Simulation summary

According to MACE-MPA-0 (machine-learned potential), 6H-silicon carbide [P63mc] (remark: doubtful: it includes the strain energy of another functional's geometry) has an energy relative to the P3m1 phase of -786.0 meV atom⁻¹.

At the revPBE level, Cd2SeTe [R3m] (remark: doubtful: it includes the strain energy of another functional's geometry) shows an energy relative to the P3m1 phase of -2.66 meV atom⁻¹.

At the MACE-MPA-0+D3(BJ) (machine-learned potential) level, 15R-zinc sulphide [R3m] shows an energy relative to the P3m1 phase of 1.12 meV atom⁻¹.

According to DFT-LDA, tetragonal Zn2SSe [P-4m2] (remark: doubtful: it includes the strain energy of another functional's geometry) has an energy relative to the P3m1 phase of -6.44 meV atom⁻¹.

At the vdW-DF-cx level, rhombohedral AgTlSe2 [R3m] (remark: doubtful: it includes the strain energy of another functional's geometry) shows an energy relative to the P3m1 phase of -12.16 meV atom⁻¹.